DFT results

Formula; Space group; System; Theory; Distance from the Sr atom to its nearest neighbour, Si (charge +1) [Å]; Displacement of the Sr atom from the lattice site (charge +1) [Å]; Distance from the Sr atom to its nearest neighbour, Si (charge 0) [Å]; Displacement of the Sr atom from the lattice site (charge 0) [Å]; Distance from the Sr atom to its nearest neighbour, Ge (charge -1) [Å]; Displacement of the Sr atom from the lattice site (charge -1) [Å]
GeSi3; P-4m2; substitutional Sr impurity at the Si site, an ordered alloy, on the 2g site with 2 Si + 2 Ge neighbours at a mean 2.38 Å; hybrid DFT (HSE06); 2.90; 1.06; 2.93; 1.07; 3.00; 1.04